Computed values

With DD-RSH-CAM + a hydrogenic model with r2SCAN's band mass, we obtain for interstitial Na in Bi3SbTe6 [R-3m] (an ordered alloy) (remark: a lower state may be missing; spin-orbit coupling matters here, and is left out; this method missed its lab check) a transition level above valence band (+1/0) of 0.56 eV and a transition level below conduction band (+1/0) of 0.00 eV.

With rev-vdW-DF2, we obtain for one iridium atom incorporated on the silicon sublattice of NiSi at 1.6 Å below the Ni/Si-terminated (010) face (b < a < c setting) (remark: a host atom moved far off its site; metastable, as a structure with a displaced host atom lies lower) a height of Ir above the clean surface's top atoms of -1.30 Å, a displacement of Ir from the lattice site of 0.73 Å, a distance from Ir to the nearest Si of 2.29 Å, a distance from Ir to the nearest Ni of 2.45 Å, a Bader charge of Ir of -1.05 e and a largest displacement of a host atom of 1.49 Å.

With r2SCAN+rVV10, we obtain for a wurtzite Al0.67Sc0.33N(0001) capacitor with short-circuited Mo(110) electrodes (8 cation planes thick, ordered alloy with zigzag chains of the rarer cation, bcc Mo strained to fit the film, abrupt single-domain model, with Al in place of all the outermost cations at its top interface, at the bottom electrode) (remark: this method missed its lab check; includes any change in the interface's bonding) a change in the electron barrier on polarization switching (pointing away from the electrode minus toward it) of -0.52 eV and an effective screening length of -0.021 Å.

Calculations on the reaction N2H4* → NH2NH* + H* on Ru(10-15) precovered with 2.2 TMM per nm² (1.35 nm² cell, tmm: trimethylenemethane) with optB88-vdW//rev-vdW-DF2 (remark: the same calculation in rev-vdW-DF2 missed its lab check on clean surfaces' barriers; the layer rearranges into a lower form than its reference; the layer has a lower arrangement that the search missed; counts from the reactant's rearranged layer; the search may have missed a lower arrangement of the layer) yield an activation barrier from the adsorbed reactant of 0.64 eV and a reverse activation barrier from the separately adsorbed products of 1.10 eV.